{"formula": "HfZrO₄ (HZO)", "sg": "Pc, no. 7", "case": "Mg-C pair (Mg_Hf–C_O), polar orthorhombic phase, Hf and Zr in alternate (001) planes, charge +2, on the O site with 2 Hf at 2.04 to 2.13 Å and 1 Zr at 2.17 Å, atom: Mg with 6 O at 1.91 to 2.28 Å and 1 C at 2.34 Å, part of the defect", "xc": "PBEsol ΔSCF on r2SCAN geometries", "remark": "such values missed their lab check, which had only other elements; the frozen core may make Mg's shifts 10 to 20% too large", "ΔEB(Mg 2p) relative to Mg_Hf (q = -2) [eV]": 0.43}
{"formula": "MgO (magnesium oxide)", "sg": "Fm3̄m, no. 225", "case": "vacancy-N pair (V_O–N_O), charge -1, atom: Mg with 1 N at 2.05 Å and 4 O at 2.11 to 2.16 Å, 2.1 Å from the defect", "xc": "HSE06 ΔSCF on r2SCAN geometries", "remark": "such values missed their lab check, which had only other elements; the frozen core may make Mg's shifts 10 to 20% too large", "change in magnesium 2p binding energy from its perfect-crystal value [eV]": -1.30}
{"formula": "β-Si3N4", "sg": "P63/m", "case": "C on Si's site next to Mg on Si's site, charge -2, atom: Mg with 4 N at 1.94 to 2.02 Å, part of the defect", "xc": "PBEsol ΔSCF on r2SCAN geometries", "remark": "such values missed their lab check, which had only other elements; the frozen core may make Mg's shifts 10 to 20% too large", "ΔEB(Mg 2p) relative to Mg_Si (q = -2) [eV]": 0.55}
{"formula": "low quartz (silica)", "case": "Mg-Mg pair (Mg_Si–Mg_Si), charge 0, atom: Mg with 4 O at 1.89 to 2.27 Å, part of the defect", "xc": "r2SCAN ΔSCF", "remark": "such values missed their lab check, which had only other elements; the frozen core may make Mg's shifts 10 to 20% too large", "ΔEB(Mg 2p) relative to Mg_Si (q = -2) [eV]": 4.57, "initial-state contribution to the Mg 2p core-level shift relative to substitutional Mg on the Si site in charge state -2 [eV]": 4.39, "core-hole screening contribution to the Mg 2p binding-energy shift with respect to substitutional Mg_Si with charge -2 [eV]": 0.18}
{"formula": "wurtzite ZnO", "sg": "P63mc", "case": "Mg on Zn's site next to Si on Zn's site, charge +2, atom: Mg with 4 O at 1.94 to 2.06 Å, part of the defect", "xc": "r2SCAN ΔSCF", "remark": "such values missed their lab check, which had only other elements; the frozen core may make Mg's shifts 10 to 20% too large", "ΔEB(Mg 2p) relative to Mg_Zn (q = 0) [eV]": 1.16, "initial-state contribution to the Mg 2p core-level shift relative to substitutional Mg on the Zn site in charge state 0 [eV]": 1.11, "core-hole screening contribution to the Mg 2p binding-energy shift with respect to substitutional Mg_Zn with charge 0 [eV]": 0.05}